Calculated properties

Y₃Fe₂Co₇ in No. 166; r2SCAN; mean Bader atomic volume of yttrium 14.6 Å3; mean Bader atomic volume of iron 13.5 Å3; mean Bader atomic volume of cobalt 15.4 Å3
Nb₃Cr₈Si₈ in No. 62; r2SCAN; net magnetization 0.00 μB/atom
Li₅Nb₆O₁₈ in No. 1; r2SCAN; average volume per atom 11.0 Å³/atom
C₃₆H₂₂F₁₀ in No. 2; r²SCAN+rVV10; mean Bader atomic volume of carbon 10.1 Å3; mean Bader atomic volume of hydrogen 6.8 Å3; mean Bader atomic volume of fluorine 14.6 Å3
ordered Zr₀.₅Ti₀.₅Ni₂ in No. 216; r2SCAN; plasma energy 3.02 eV; root-mean-square Fermi velocity 2.08 ×10⁵ m/s; figure of merit ρ_0λ 11.8 ×10⁻¹⁶ Ω m²
Rb₃CuSe₂ in No. 167; r²SCAN+rVV10; electron occupation of the 4p subshell per rubidium atom 6.0; DOS-weighted average of E − E_VBM over occupied Rb 4p states -11.00 eV; electron occupation of the 3d subshell per copper atom 9.8; DOS-weighted average of E − E_VBM over occupied Cu 3d states -1.29 eV; electron occupation of the 4p subshell per selenium atom 5.3; DOS-weighted average of E − E_VBM over occupied Se 4p states -1.30 eV
Y3S2 in R-3c; r2SCAN; average volume per atom 24.6 Å³/atom
Zr₄Sn in No. 74, 119Sn Mössbauer spectroscopy; r2SCAN; isomeric shift of Sn referred to CaSnO₃ or SnO₂ 1.47 mm/s; Mössbauer quadrupole splitting of tin 0.29 mm/s; electric field gradient V_zz at Sn -3.16 ×10²¹ V/m²; Sn quadrupolar asymmetry parameter η_Q 0.83
Rb₂LuF₄ in No. 139; r²SCAN+rVV10; formation energy per atom -3.31 eV/atom
Na₃PaSn₂Se₆ in No. 12; r²SCAN+rVV10; a-axis hole effective mass 0.47 m_0; m_h* (∥ b) 0.54 m_0; out-of-plane hole effective mass (⊥ ab) 6.5 m_0
Au₄Al in No. 65; r2SCAN; B_0 128 GPa
InAlS₃ in No. 169; r2SCAN; average volume per atom 23.8 Å³/atom
Na₄CoAuO₅ in No. 63; r²SCAN+U; avg. spin mag. moment per Co (own + induced) 4 μ_B
Ta₄NbGeB₂ in No. 140; r2SCAN; plasma energy 3.48 eV; root-mean-square Fermi velocity 4.86 ×10⁵ m/s; figure of merit ρ_0λ 20.5 ×10⁻¹⁶ Ω m²; ħω_p,min 3.34 eV; ω_p,max 3.54 eV; product of resistivity and electron mean free path along the most favourable axis 19.3 ×10⁻¹⁶ Ω m²
SrRhBi₂ in No. 71; r²SCAN+rVV10; (ρλ)_max (worst transport axis) 30.9 ×10⁻¹⁶ Ω m²
tantalum digermanide (TaGe₂) in No. 180; r2SCAN; R(450 nm) 56 %; R(550 nm) 58 %; R(633 nm) 55 %; R(650 nm) 53 %
Ni₃Se₄O₁₀Cl₂ in No. 12; HSE06; maximum absolute local magnetic moment on Ni (atomic-sphere integration) 1.71 μ_B
Sr₂La₂MgTi₃O₁₂ in No. 1; r2SCAN; hole band mass in a direction inclined at 5° to [100] 1.6 m_0; effective mass of holes at 5° to the b-axis 3.0 m_0; effective hole mass along the crystallographic c axis 39 m_0
Sc3Zn2Al2 in C2/m; r2SCAN; d_NN(Zn–Zn) 2.40 Å; minimum scandium–zinc bond distance d_min 2.73 Å; minimum zinc–aluminum bond distance d_min 2.74 Å
ordered Rb₂.₅Li₀.₅Sb in No. 194; r²SCAN + spin-orbit coupling; magnitude of the valence-band spin splitting 0.00 meV; linear spin-splitting coefficient for holes 0.00 eV Å; spin splitting of the conduction band 0.00 meV; CB spin-splitting coefficient α 0.00 eV Å
LaNi2B in P6222; r2SCAN; calculated band gap 0.00 eV
ScTiPt₂ in No. 51; r2SCAN; minimum titanium–platinum bond distance d_min 2.71 Å; minimum scandium–platinum bond distance d_min 2.80 Å
Ti₃Co₄Sn in No. 123; r2SCAN; average interband ε₂ between 800 and 2500 nm 16
LaTaB₄ in No. 191; r2SCAN; mean Bader charge on lanthanum atoms 1.04 e; mean Bader charge on tantalum atoms 1.66 e; mean Bader charge on boron atoms -0.67 e